| formula | symmetry | case | method | remark | N(E) within ~0.2 eV of E_F [states/eV per atom] |
|---|---|---|---|---|---|
| L12 Pd3Ag (111) surface | - | 11.3 Å film | vdW-DF-cx | doubtful | 1.191 |
| LaYGe3 | Cmcm | - | HISS | - | 0.420 |